Simulation summary

formula & space group & system & theory & remark & result \\
\hline
PtSSe & - & sheet, +3% in-plane biaxial strain & BLYP & - & theoretical band gap 1.33 eV \\
Pt$_3$PdGe$_4$ & Pm, no. 6 & under biaxial strain of +0.75% in the (010) plane & DFT (PBE) & - & volume 16.9 Å³/atom \\
ordered Ge$_{0.125}$Si$_{0.875}$ & Pm, no. 6 & cell parameters taken from PbSi$_7$ & r²SCAN+SOC & - & theoretical minimum direct band gap 0.756 eV \\
HgTlTe & Pnma & - & optB88-vdW & - & E$_f$ -0.14 eV/atom \\
rock-salt ZrC & - & - & DFT (PBEsol) & - & mean density of states in a window of roughly ±0.2 eV centred on E$_F$ 0.152 states/eV per atom; Fermi-surface average of v$_F$ 5.602 10⁵ m/s \\
beta-LiAl & Fd-3m & at 7.5 GPa & rSCAN & - & mean density of states in a window of roughly ±0.2 eV centred on E$_F$ 0.126 states/eV per atom \\
ordered Al$_{0.5}$Ga$_{0.5}$BAs$_2$ & P$\bar{4}$2m, no. 111 & - & DFT-LDA & - & hole effective mass (harmonic mean over directions) 0.209 m_e \\
Ba2ZrTiO6 & P4/mmm & at 8 GPa & PW91 & - & volume 13.5 Å³/atom \\
TaAlO$_4$ & P$\bar{4}$2$_1$m, no. 113 & - & HSE06 hybrid DFT & - & theoretical band gap 5.07 eV \\
CeB$_6$ & Pm$\bar{3}$m, no. 221 & +1% axial strain along [111] at fixed cross-section & DFT-LDA & doubtful & mean density of states in a window of roughly ±0.2 eV centred on E$_F$ 0.783 states/eV per atom; spin polarization near E$_F$ 63.01 % \\
Bi2RuFeO6 & C2/m & at 3 GPa & HSE03 & - & maximum spin magnetic moment on a single atom 4.181 μ_B \\
NbVO$_4$ & Cmmm, no. 65 & uniaxially strained by +2.4% along [100] & DFT (PBEsol) & - & lattice parameter along the a axis 6.726 Å; lattice parameter b 6.673 Å; c lattice constant 2.922 Å; D$_{calc}$ 5.263 g/cc; mean nearest-neighbour distance 1.977 Å; distance from niobium to the closest atom in its first coordination shell 2.002 Å \\